Computed values

r2SCAN+rVV10 run on Se-Ge-Te-Ga glass (28 at.% Ge, 14 at.% Te and 8 at.% Ga, balance Se) (remark: a learned potential made the glass) finished: mass density = 4.626 g/cm³, Young modulus = 20.3 GPa, mean coordination = 2.80, average bond length d_avg = 2.458 angstrom, ΔE_f = -0.220 eV/atom